r²SCAN gives LiMnSe2 (Fd-3m) a site magnetic moment (max.) of 4.01 Bohr magnetons, a saturation magnetisation μ_0M_s of 0.62 T, a modulus of the electron spin polarization P(EF) of 100 % and a magnetic energy difference ΔE = E_other − EFM (lowest-energy other order) of 33 meV per magnetic atom. r²SCAN gives the scandium magnesium silicide Sc₄MgSi₂ (Cmcm) an atomic volume of 21 Å^3/atom. r²SCAN predicts that the niobium molybdenum oxide Nb₂MoO₆ (P2₁/c) has a site magnetic moment (max.) of 0.59 Bohr magnetons, a saturation magnetisation μ_0M_s of 0.00 T and a magnetic energy difference ΔE = E_other − EFM (lowest-energy other order) of -58 meV per magnetic atom. r2SCAN+rVV10 predicts that Na₃AgPdPtSe₄ (Pmn2₁) has an atomic volume of 21 Å^3/atom. r2SCAN+D4 predicts that half-Heusler yttrium platinum bismuthide has a G-modulus of 48 GPa and a Young modulus of 123 GPa. r2SCAN+U predicts that Mn4O5(OH)3 (P-1) (remark: the magnetic order is undecided) has a magnetic moment of 0.0 μB per atom. r2SCAN+rVV10 predicts that Cr₂Te₂S (Pbcn) has a site magnetic moment (max.) of 2.94 Bohr magnetons, a saturation magnetisation μ_0M_s of 0.65 T, a modulus of the electron spin polarization P(EF) of 100 % and a magnetic energy difference ΔE = E_other − EFM (lowest-energy other order) of 25 meV per magnetic atom. r2SCAN+rVV10 predicts that Cu₂MgSiTe₄ (Pmn2₁) has a magnetic moment of 0.0 μB per atom. r²SCAN predicts that the zirconium chromium silicide ZrCrSi (P6̄2m) (non-spin-polarized) has an atomic volume of 15 Å^3/atom. r2SCAN+rVV10 gives the silver aluminum phosphide Ag₃AlP₂ (Pm) a calculated density of 6.18 g/cc, an energy relative to competing phases of 70 meV/atom, a cohesive energy per atom of 3.57 eV atom⁻¹ and a D(EF) of 0.18 per eV per atom. r²SCAN gives the zinc manganese vanadium nitride Zn₂MnVN₄ (I4̄2m) a formation energy from the elements of -0.5 eV atom⁻¹. r²SCAN predicts that the zirconium carbide Zr₄C₃ (P4₁22) has a formation energy from the elements of -0.9 eV atom⁻¹. r2SCAN+rVV10 gives Ag2TaSbO6 (P21/c) a calculated density of 8.60 g/cc, an energy relative to competing phases of 25 meV/atom and a cohesive energy per atom of 5.17 eV atom⁻¹. r²SCAN gives the (111) facet of molybdenum iron aluminum silicide MoFe₃Al₆Si₂ (P4/mmm) a WF of 4.5 eV. G₀W₀@r2SCAN gives AgPd2S3 (P-3m1) a smallest direct quasiparticle gap from G0W0 on top of r2SCAN of 0.50 eV and a lowest direct bandgap relative to the fundamental bandgap (one-shot GW from r2SCAN) of 0.14 eV. r2SCAN+rVV10 predicts that MgSO₃·5H₂O (P1) has an atomic volume of 9 Å^3/atom. r²SCAN gives MgFe9Ga2 (P-3m1) a site magnetic moment (max.) of 2.66 Bohr magnetons, a saturation magnetisation μ_0M_s of 1.76 T, a modulus of the electron spin polarization P(EF) of 49 % and a magnetic energy difference ΔE = E_other − EFM (lowest-energy other order) of 130 meV per magnetic atom. r2SCAN+rVV10 gives MoP₂ (molybdenum diphosphide) (P6₃/mmc) (non-spin-polarized) a formation energy from the elements of -0.5 eV atom⁻¹. r²SCAN predicts that K2BaGd2O5 (R3m) has a calculated density of 5.75 g/cc, an energy relative to competing phases of 59 meV/atom and a cohesive energy per atom of 5.43 eV atom⁻¹. r²SCAN gives Ga₂O₃ (gallium oxide) (Im3̄m) a formation energy from the elements of -1.9 eV atom⁻¹. Experimentally, Ga2O3 (β, C2/m) has a formation enthalpy of -260.3 kcal/mol (298 K). r2SCAN+rVV10 predicts that Al₃CO₂ (P3) (remark: the magnetic order is undecided) has a site magnetic moment (max.) of 0.05 Bohr magnetons, a saturation magnetisation μ_0M_s of 0.02 T and a modulus of the electron spin polarization P(EF) of 11 %. r2SCAN+rVV10 gives the (001) facet of intermetallic InSn₂Bi (Pmmn) a WF of 3.9 eV. r2SCAN+rVV10 gives the copper mercury tin selenide Cu₂Hg₂SnSe₅ (P2₁) an atomic volume of 25 Å^3/atom. r2SCAN+U gives the magnesium nickel cobalt oxide MgNiCoO₄ (Imma) a formation energy from the elements of -1.6 eV atom⁻¹.